Simulation summary

transition-state theory on ωB97M-V//r²SCAN+rVV10 run on α-cristobalite SiO2(101) with 4.9 Q3 silanols (single Si-OH) per nm², reaction O-H* + SbCl3 → O-SbCl2* + HCl (first ligand exchange), 1.63 nm² cell (remark: r2SCAN+rVV10 missed its lab check on barriers; the products lie above the transition state) finished: log10 of the rate of crossing the barrier in s⁻¹ (from the gas at 1 Torr, per free site, 100 °C) = 0.0, log10 of the rate of crossing the barrier in s⁻¹ (from the gas at 1 Torr, per free site, 200 °C) = 0.1, log10 of the rate of crossing the barrier in s⁻¹ (from the gas at 1 Torr, per free site, 300 °C) = 0.1, log10 of the rate of crossing the barrier in s⁻¹ (from the gas at 1 Torr, per free site, 400 °C) = 0.2, log10 of the rate constant of crossing the barrier in s⁻¹ (from the adsorbed state, 100 °C) = 3.3, log10 of the rate constant of crossing the barrier in s⁻¹ (from the adsorbed state, 200 °C) = 5.1